| compound | symmetry | functional | result |
|---|---|---|---|
| monoclinic ZnAu2F12 | C2/c, No. 15 | DFT-r2SCAN | Bader volume averaged over Zn sites 8.5 Å^3; Bader volume averaged over Au sites 11.3 Å^3; Bader volume averaged over F sites 13.7 Å^3 |
| Ra2LuBiO6 | Fm-3m | DFT-r2SCAN | Bader volume averaged over Ra sites 25.8 Å^3; Bader volume averaged over Lu sites 11.4 Å^3; Bader volume averaged over Bi sites 12.2 Å^3; Bader volume averaged over O sites 14.1 Å^3 |
| orthorhombic Rb2TlIrCl6 | Pmmn, No. 59 | r2SCAN+rVV10 | Bader volume averaged over Rb sites 30.8 Å^3; Bader volume averaged over Tl sites 27.7 Å^3; Bader volume averaged over Ir sites 14.8 Å^3; Bader volume averaged over Cl sites 31.1 Å^3 |
| La2Au2Zn15 | R-3m | DFT-r2SCAN | Bader volume averaged over La sites 22.1 Å^3; Bader volume averaged over Au sites 21.4 Å^3; Bader volume averaged over Zn sites 15.3 Å^3 |
| Y3Pd4Zn4 | Immm | DFT-r2SCAN | Bader volume averaged over Y sites 15.7 Å^3; Bader volume averaged over Pd sites 24.0 Å^3; Bader volume averaged over Zn sites 15.8 Å^3 |
| tetragonal Mo10Si5P | I422, No. 97 | DFT-r2SCAN | Bader volume averaged over Mo sites 14.3 Å^3; Bader volume averaged over Si sites 13.7 Å^3; Bader volume averaged over P sites 14.6 Å^3 |
| Ba3Pt2Ga9 | Immm | DFT-r2SCAN | Bader volume averaged over Ba sites 27.1 Å^3; Bader volume averaged over Pt sites 25.9 Å^3; Bader volume averaged over Ga sites 20.7 Å^3 |
| tetragonal ZnAuTe2 | I-42d, No. 122 | r2SCAN+rVV10 | Bader volume averaged over Zn sites 17.1 Å^3; Bader volume averaged over Au sites 28.0 Å^3; Bader volume averaged over Te sites 34.9 Å^3 |
| monoclinic C12H6Br4O4S | C2/c, No. 15 | r2SCAN+rVV10 | Bader volume averaged over C sites 9.7 Å^3; Bader volume averaged over H sites 4.9 Å^3; Bader volume averaged over O sites 17.0 Å^3; Bader volume averaged over S sites 6.9 Å^3; Bader volume averaged over Br sites 35.2 Å^3 |
| monoclinic K4U3Si4O17 | C2/m, No. 12 | r2SCAN+U | Bader volume averaged over K sites 22.1 Å^3; Bader volume averaged over U sites 16.2 Å^3; Bader volume averaged over Si sites 2.8 Å^3; Bader volume averaged over O sites 18.1 Å^3 |
| rhombohedral Nb7Zn6 | R-3m, No. 166 | DFT-r2SCAN | Bader volume averaged over Nb sites 17.1 Å^3; Bader volume averaged over Zn sites 14.6 Å^3 |
| cubic Pb2NdAl3O8 | Pn-3m, No. 224 | DFT-r2SCAN | Bader volume averaged over Pb sites 25.6 Å^3; Bader volume averaged over Nd sites 16.5 Å^3; Bader volume averaged over Al sites 3.5 Å^3; Bader volume averaged over O sites 17.4 Å^3 |
| tetragonal ZrPt6Cd | P4/mmm, No. 123 | DFT-r2SCAN | Bader volume averaged over Zr sites 11.2 Å^3; Bader volume averaged over Pt sites 17.4 Å^3; Bader volume averaged over Cd sites 13.2 Å^3 |
| hexagonal Ba2NiCuP2 | P-6m2, No. 187 | DFT-r2SCAN | Bader volume averaged over Ba sites 25.8 Å^3; Bader volume averaged over Ni sites 17.0 Å^3; Bader volume averaged over Cu sites 16.7 Å^3; Bader volume averaged over P sites 25.4 Å^3 |
| tetragonal EuCu2Sb2 | P4/nmm, No. 129 | DFT-r2SCAN | Bader volume averaged over Eu sites 21.0 Å^3; Bader volume averaged over Cu sites 16.0 Å^3; Bader volume averaged over Sb sites 28.1 Å^3 |
| rhombohedral Sr5Al9 | R-3m, No. 166 | DFT-r2SCAN | Bader volume averaged over Sr sites 20.8 Å^3; Bader volume averaged over Al sites 27.7 Å^3 |
| LaYRuPd | F-43m | DFT-r2SCAN | Bader volume averaged over La sites 20.7 Å^3; Bader volume averaged over Y sites 15.5 Å^3; Bader volume averaged over Ru sites 27.1 Å^3; Bader volume averaged over Pd sites 24.4 Å^3 |
| CoTa3S6 | P6322 | DFT-r2SCAN | Bader volume averaged over Co sites 10.4 Å^3; Bader volume averaged over Ta sites 13.0 Å^3; Bader volume averaged over S sites 20.7 Å^3 |
| triclinic C27H27NO4 | P1, No. 1 | r2SCAN+rVV10 | Bader volume averaged over C sites 9.7 Å^3; Bader volume averaged over H sites 6.0 Å^3; Bader volume averaged over O sites 15.5 Å^3; Bader volume averaged over N sites 12.2 Å^3 |
| rhombohedral BaLaIr | R-3m, No. 166 | r2SCAN+rVV10 | Bader volume averaged over Ba sites 42.6 Å^3; Bader volume averaged over La sites 33.0 Å^3; Bader volume averaged over Ir sites 37.5 Å^3 |
| monoclinic Ag3Sb4Te8 | C2/m, No. 12 | r2SCAN+rVV10 | Bader volume averaged over Ag sites 20.8 Å^3; Bader volume averaged over Sb sites 25.0 Å^3; Bader volume averaged over Te sites 34.2 Å^3 |
| rhombohedral K3MgIn3Br8 | R-3m, No. 166 | r2SCAN+rVV10 | Bader volume averaged over K sites 21.8 Å^3; Bader volume averaged over Mg sites 6.2 Å^3; Bader volume averaged over In sites 32.4 Å^3; Bader volume averaged over Br sites 41.2 Å^3 |
| tetragonal Ba2VSi2O8 | P4bm, No. 100 | r2SCAN+U | Bader volume averaged over Ba sites 24.4 Å^3; Bader volume averaged over V sites 7.9 Å^3; Bader volume averaged over Si sites 2.8 Å^3; Bader volume averaged over O sites 15.8 Å^3 |
| monoclinic BiCd(BF4)F6 | P2_1/c, No. 14 | DFT-r2SCAN | Bader volume averaged over Bi sites 11.7 Å^3; Bader volume averaged over Cd sites 13.2 Å^3; Bader volume averaged over B sites 1.0 Å^3; Bader volume averaged over F sites 14.5 Å^3 |